Simulation summary

Sc2CI2 in P-3m1, #164 was studied in r2SCAN+D4, where its formation energy per atom equals -1.1 eV per atom. Within r2SCAN+rVV10, NaPtGa2 in R-3m, #166 is found to have a formation energy per atom of -0.5 eV per atom. Within r2SCAN+rVV10, weberite-type La3TaO7 in Cmcm, #63 is found to have a formation energy per atom of -3.7 eV per atom. Within PBEsol, cubic ZnO2 is found to have a formation energy per atom of -0.8 eV per atom. In experiments on it, the formation enthalpy is -300 kJ/mol.